First-principles data

## yavapaiite (KFe(SO4)2)
r2SCAN+U results
vibrational free energy (50 K): 89 meV/atom
vibrational free energy (100 K): 87 meV/atom
vibrational free energy (200 K): 77 meV/atom
vibrational free energy (298 K): 60 meV/atom
vibrational free energy (600 K): -22 meV/atom
vibrational free energy (1000 K): -183 meV/atom

## Sr4PtTi3O12 (strontium platinum titanium oxide) (P4/m, #83)
r2SCAN results
vibrational free energy (50 K): 60 meV/atom
vibrational free energy (100 K): 58 meV/atom
vibrational free energy (200 K): 48 meV/atom
vibrational free energy (298 K): 29 meV/atom
vibrational free energy (600 K): -65 meV/atom
vibrational free energy (1000 K): -246 meV/atom

## ZnInGaTe4 (zinc indium gallium telluride) (I-4, #82)
r2SCAN+rVV10 results
vibrational free energy (50 K): 21 meV/atom
vibrational free energy (100 K): 14 meV/atom
vibrational free energy (200 K): -14 meV/atom
vibrational free energy (298 K): -53 meV/atom
vibrational free energy (600 K): -217 meV/atom
vibrational free energy (1000 K): -494 meV/atom

## AgInSiSe4 (I-4)
r2SCAN+rVV10 results
vibrational free energy (50 K): 29 meV/atom
vibrational free energy (100 K): 24 meV/atom
vibrational free energy (200 K): 0.0 meV/atom
vibrational free energy (298 K): -34 meV/atom
vibrational free energy (600 K): -182 meV/atom
vibrational free energy (1000 K): -436 meV/atom

## hexagonal LiI
r2SCAN+rVV10 results
vibrational free energy (50 K): 29 meV/atom
vibrational free energy (100 K): 22 meV/atom
vibrational free energy (200 K): -5 meV/atom
vibrational free energy (298 K): -41 meV/atom
vibrational free energy (600 K): -196 meV/atom
vibrational free energy (1000 K): -461 meV/atom

## Ba2BN2F (Pnma, #62)
r2SCAN results
vibrational free energy (50 K): 64 meV/atom
vibrational free energy (100 K): 60 meV/atom
vibrational free energy (200 K): 44 meV/atom
vibrational free energy (298 K): 19 meV/atom
vibrational free energy (600 K): -95 meV/atom
vibrational free energy (1000 K): -300 meV/atom

## alpha-MoO3
r2SCAN+rVV10 results
vibrational free energy (50 K): 77 meV/atom
vibrational free energy (100 K): 75 meV/atom
vibrational free energy (200 K): 66 meV/atom
vibrational free energy (298 K): 51 meV/atom
vibrational free energy (600 K): -32 meV/atom
vibrational free energy (1000 K): -195 meV/atom

## ScIrO4 (scandium iridium oxide) (P21/c, #14)
r2SCAN results
vibrational free energy (50 K): 71 meV/atom
vibrational free energy (100 K): 69 meV/atom
vibrational free energy (200 K): 62 meV/atom
vibrational free energy (298 K): 48 meV/atom
vibrational free energy (600 K): -31 meV/atom
vibrational free energy (1000 K): -191 meV/atom

## Zn(BF4)2 (C2/c)
r2SCAN+rVV10 results
vibrational free energy (50 K): 83 meV/atom
vibrational free energy (100 K): 80 meV/atom
vibrational free energy (200 K): 68 meV/atom
vibrational free energy (298 K): 50 meV/atom
vibrational free energy (600 K): -39 meV/atom
vibrational free energy (1000 K): -209 meV/atom

## AgGa5Se8 (P-42m)
r2SCAN+rVV10 results
vibrational free energy (50 K): 28 meV/atom
vibrational free energy (100 K): 23 meV/atom
vibrational free energy (200 K): 1 meV/atom
vibrational free energy (298 K): -32 meV/atom
vibrational free energy (600 K): -177 meV/atom
vibrational free energy (1000 K): -428 meV/atom

## Cs2TcF6 (P-3m1)
r2SCAN results
vibrational free energy (50 K): 42 meV/atom
vibrational free energy (100 K): 37 meV/atom
vibrational free energy (200 K): 16 meV/atom
vibrational free energy (298 K): -13 meV/atom
vibrational free energy (600 K): -144 meV/atom
vibrational free energy (1000 K): -376 meV/atom

## GeIrS (P21/c, #14)
r2SCAN results
vibrational free energy (50 K): 42 meV/atom
vibrational free energy (100 K): 40 meV/atom
vibrational free energy (200 K): 27 meV/atom
vibrational free energy (298 K): 5 meV/atom
vibrational free energy (600 K): -106 meV/atom
vibrational free energy (1000 K): -311 meV/atom

## CrSi (P213)
r2SCAN results
vibrational free energy (50 K): 52 meV/atom
vibrational free energy (100 K): 50 meV/atom
vibrational free energy (200 K): 41 meV/atom
vibrational free energy (298 K): 24 meV/atom
vibrational free energy (600 K): -70 meV/atom
vibrational free energy (1000 K): -252 meV/atom

## Bi2CoSnO6 (P21/c)
r2SCAN+U results
vibrational free energy (50 K): 51 meV/atom
vibrational free energy (100 K): 49 meV/atom
vibrational free energy (200 K): 35 meV/atom
vibrational free energy (298 K): 13 meV/atom
vibrational free energy (600 K): -94 meV/atom
vibrational free energy (1000 K): -292 meV/atom

## K2Mg(CO3)2 (R-3m, #166)
r2SCAN results
vibrational free energy (50 K): 94 meV/atom
vibrational free energy (100 K): 93 meV/atom
vibrational free energy (200 K): 83 meV/atom
vibrational free energy (298 K): 67 meV/atom
vibrational free energy (600 K): -15 meV/atom
vibrational free energy (1000 K): -173 meV/atom

## BaSr2CrO5 (barium strontium chromium oxide) (I4/mcm, #140)
r2SCAN+U results
vibrational free energy (50 K): 50 meV/atom
vibrational free energy (100 K): 48 meV/atom
vibrational free energy (200 K): 33 meV/atom
vibrational free energy (298 K): 10 meV/atom
vibrational free energy (600 K): -102 meV/atom
vibrational free energy (1000 K): -306 meV/atom